DFT results

RPBE//r2SCAN+rVV10 predicts that the etch step *RhCl + *Cl → RhCl2(g) (the Rh is an adatom, and takes Cl from the terrace) on Cl-covered Rh(111) (6.0 Cl atoms per nm² on the terrace) (A = 0.99 nm² per surface cell) (remark: not checked against measurements; its electronic state is in doubt; other bonds change too; r2SCAN+rVV10's magnetism here may be an artefact; the open-shell product is less sure) has a desorption energy of the gaseous reaction product of 1.56 eV and a product desorption energy from the most stable adsorption geometry found of 2.16 eV.

RPBE//r2SCAN+rVV10 predicts that the etch step *AlBr + *Br → AlBr2(g) (the Al is an adatom, and takes Br from the terrace) on Br-covered Al(111) (3.6 Br atoms per nm² on the terrace) (A = 1.10 nm² per surface cell) (remark: not checked against measurements; the open-shell product is less sure) has a desorption energy of the gaseous reaction product of 1.44 eV.

RPBE//r2SCAN+rVV10 gives the etch step (*O)SiF3 + ClF3(g) → *OClF2 + SiF4(g) (ClF3 breaking the last Si-O back bond; once the site has reacted with 1 HF) on amorphous SiO2 with a surface F coverage of 4.1 nm⁻² (at the Si atom initially coordinated to three F at 1.56, 1.57 and 1.57 Å and one O at 1.61 Å, breaking the 1.61 Å bond, 1.45 nm² supercell) (remark: not checked against measurements; a better way to the gas may need less; one patch of a glass that a learned potential made; one site of one small amorphous model; other bonds change too; the surface is metastable, as it has a lower form) an energy required to desorb the volatile reaction product of -0.23 eV.

RPBE//r2SCAN+rVV10 gives the etch step *Au + *Br → AuBr(g) (the Au is an adatom, and takes Br from the terrace) on Br-covered Au(111) (0.9 Br atoms per nm² on the terrace) (A = 1.16 nm² per surface cell) (remark: not checked against measurements) a desorption energy of the gaseous reaction product of 1.20 eV.

r2SCAN+rVV10 predicts that the etch step *NbOF + *F → NbOF2(g) (the Nb is an adatom, and takes F from the terrace) on F-covered Nb(110) (3.3 F atoms per nm² on the terrace) (A = 1.23 nm² per surface cell) (remark: not checked against measurements; its electronic state is in doubt; the open-shell product is less sure; the product is barely a minimum) has a desorption energy of the gaseous reaction product of 4.39 eV.

r2SCAN+rVV10 predicts that the etch step *ReBr2 + *Br → ReBr3(g) (the Re is an adatom, and takes Br from the terrace) on Br-covered Re(0001) (1.0 Br atoms per nm² on the terrace) (A = 1.05 nm² per surface cell) (remark: not checked against measurements; the open-shell product is less sure) has a desorption energy of the gaseous reaction product of 5.72 eV and a product desorption energy from the most stable adsorption geometry found of 5.96 eV.

r2SCAN+rVV10 gives the etch step *RuO3 + *F → RuO3F(g) (the Ru is an adatom, and takes F from the terrace) on F-covered Ru(0001) (1.0 F atoms per nm² on the terrace) (A = 1.01 nm² per surface cell) (remark: not checked against measurements; a structure isn't fully relaxed; other bonds change too; the open-shell product is less sure) a desorption energy of the gaseous reaction product of 5.79 eV and a product desorption energy from the most stable adsorption geometry found of 5.73 eV.

HSE06-D3(BJ)//r2SCAN+rVV10 gives the etch step (*Ge)SiCl3 + Cl(g) → *Ge• + SiCl4(g) (Cl• breaking the last Si-Ge back bond, from the Si side; once the site has reacted with 2 Cl2; Ge in place of two of the site's Si neighbours) on dimer-reconstructed Si(100)-(2×1) surface with each dimer atom capped by one Cl (A = 1.18 nm² per surface cell) (remark: not checked against measurements; includes the strain of a crowded layer) a desorption energy of the gaseous reaction product of 0.42 eV.

HSE06-D3(BJ)//r2SCAN+rVV10 gives the reaction O-H* + W(NtBu)2(NMe2)2 → O-W(NtBu)2(NMe2)* + HNMe2 (first ligand exchange) on OH-terminated α-Al2O3(0001) with a bridging-OH coverage of 15.3 per nm² (lateral cell area of 1.37 nm²) (remark: not checked against measurements; includes a rearrangement after desorption; other bonds change too) an energy cost of desorbing the gaseous product from the surface of -0.90 eV.

rev-vdW-DF2//r2SCAN+rVV10 gives the etch step *AgBr + *Br → AgBr2(g) (the Ag is an adatom, and takes Br from the terrace) on Br-covered Ag(111) (3.5 Br atoms per nm² on the terrace) (A = 1.15 nm² per surface cell) (remark: not checked against measurements; its electronic state is in doubt; the open-shell product is less sure) a desorption energy of the gaseous reaction product of 2.92 eV and a product desorption energy from the most stable adsorption geometry found of 3.23 eV.

RPBE//r2SCAN+rVV10 gives the etch step *Ti + *OH + HCl(g) → *Ti-Cl + H2O(g) (HCl turning OH into H2O) on TiN(111), with a full layer of O in the places of the next N, and H on one O in three (0.93 nm² cell) (remark: not checked against measurements; a better way to the gas may need less; a surface atom is also pulled from its site) a desorption energy of the gaseous reaction product of 0.18 eV.

HSE06-D3(BJ)//r2SCAN+rVV10 gives the etch step *Zn + *SH + HBr(g) → *Zn-Br + H2S(g) (HBr turning SH into H2S) on zinc-blende ZnS(110), with one H2S for each top Zn, a third of them split into SH and H (1.22 nm² cell) (remark: not checked against measurements; includes a rearrangement after desorption; the product is barely a minimum; the reference surface relaxed to a lower form) a desorption energy of the gaseous reaction product of -0.43 eV.

r2SCAN+rVV10 predicts that the reaction AsH3(g) + Cl* → AsH2* + HCl(g) (exchange with a surface group; the two bonds swap partners) at a surface Ge atom next to Ge on Cl-terminated Si(001)-(2×1) (lateral cell area of 2.36 nm²) (remark: not checked against measurements; includes a rearrangement after desorption) has an energy cost of desorbing the gaseous product from the surface of -0.17 eV.

RPBE//r2SCAN+rVV10 gives the etch step *AlF + *N + HF(g) + H2O(g) → *AlF-F + *N-H + H2O(g) (HF splitting its H-F bond over AlF and N, with H2O as the proton's relay) on AlN(10-10) surface with one terminal Al-F bond per top-layer Al and one terminal N-H bond per top-layer N (0.93 nm² slab model) (remark: not checked against measurements; a better way to the gas may need less) an energy required to desorb the volatile reaction product of 0.13 eV.

r2SCAN+rVV10 predicts that the ligand transfer F* + TiCl4 → Cl* + TiFCl3, which hands Cl to a top Zn atom (originally bonded to 4 F and 1 O) on fluorinated wurtzite ZnO (10-10) surface with an F coverage of 11.9 nm⁻² (A = 1.34 nm² per surface cell) (remark: not checked against measurements; includes a rearrangement after desorption; the surface is metastable, as it has a lower form) has a desorption energy of the gaseous reaction product of -0.02 eV.

r2SCAN+rVV10 predicts that the ligand transfer F* + Hhfac → hfac* + HF, which hands hfac to the added Zr atom (originally bonded to 6 F) on β-ZrF4(100) slab with one ZrF4 unit added (A = 1.54 nm² per surface cell) (remark: not checked against measurements; includes a rearrangement after desorption) has a desorption energy of the gaseous reaction product of -0.35 eV.